Simulation summary

With r2SCAN ΔSCF, we obtain for an O atom (neighbours Ga at 1.89 Å (which has 5 O), Zn at 2.02 Å (4 O), In at 2.04 Å (5 O)) in reduced-density amorphous InGaZnO₄ (ρ = 5.53 g cm⁻³) (no defects, quench #7) (remark: not checked against measurements; a learned potential made the glass) an O 1s BE shift vs. mean O BE of the defect-free film of -0.02 eV.